| crystal | method | remark | segregation energy from the same defect in bulk RhAl (negative if bound) [eV] |
|---|---|---|---|
| diffusion of the pair of substitutional Ti and a vacancy on Al sites along the Σ3 (111)[1-10] symmetric tilt grain boundary in CsCl-type RhAl | RPBE | not checked against measurements | -0.98 |